formula; method; remark; ΔE of reaction with adsorbates at infinite separation [eV]
surface reaction cyclo[CCHCHCHCHCH](ads) → cyclo[CCCHCHCHCH](ads) + H(ads) on Ir(100); RPBE//rev-vdW-DF2; not checked against measurements; -0.43
bond scission step c-[C(CO)CHCHCHCH]* → c-[CCHCHCHCH]* + CO* on Rh(100); r²SCAN+rVV10//rev-vdW-DF2; not checked against measurements; -0.20